{"formula": "NaInS2", "sg": "R-3m", "expt.": "band gap = 2.3 eV", "xc": "QSGW with the vertex", "band gap by QSGW with the vertex [eV]": 3.46, "least direct gap by QSGW with the vertex [eV]": 3.72}
{"formula": "Ba2GeSe4", "sg": "P21/m", "xc": "QSGW with the vertex", "band gap by QSGW with the vertex [eV]": 3.15, "least direct gap by QSGW with the vertex [eV]": 3.15}
{"formula": "InSbSe", "sg": "Pm", "xc": "QSGW with the vertex", "band gap by QSGW with the vertex [eV]": 1.67, "least direct gap by QSGW with the vertex [eV]": 1.97}
{"formula": "In5P3Te3", "sg": "Pmm2", "xc": "QSGW with the vertex", "band gap by QSGW with the vertex [eV]": 0.56, "least direct gap by QSGW with the vertex [eV]": 0.56}